First-principles data

1. Cu4S5 in P63/mmc: r2SCAN volume per atom 17.0 Å^3/atom
2. Hf2VCo4NiB2 in P4/mbm: r2SCAN total magnetic moment per atom 0.43 Bohr magnetons per atom
3. Na3Ni4O8(O2) in Cm: r2SCAN ρ 3.01 g/cm³, signed distance to the hull of all other phases (positive above) 90 meV/atom, atomization energy per atom 4.06 eV/atom
4. YBC3 in Pbam: PBE volume per atom 10.1 Å^3/atom
5. Ti2Al3B4 in P3m1: r2SCAN total magnetic moment per atom 0.00 Bohr magnetons per atom
6. RbAuCl3 in I4/mmm: HSE06 calculated Eg (direct) 0.84 eV
7. CsZn4As3 in P4/mmm: PBE ρ 5.33 g/cm³, signed distance to the hull of all other phases (positive above) -42 meV/atom, atomization energy per atom 2.06 eV/atom, Fermi-level density of states 0.06 per eV per atom
8. K2BeS2 in P21/c: HSE06 calculated energy gap 4.23 eV